First-principles data

rev-vdW-DF2 gives the reaction Al(CH3)3* → Al(CH3)2* + CH3* on Al-terminated γ-TiAl(110) precovered with 4.4 N(CH3)2 per nm² (1.37 nm² cell) (remark: this method puts whole depositions too far uphill; an adsorbed state may be short-lived; it may split as it lands; the layer rearranges into a higher form than its reference, and a lower one may exist) a reaction energy (each species adsorbed separately) of 0.05 eV.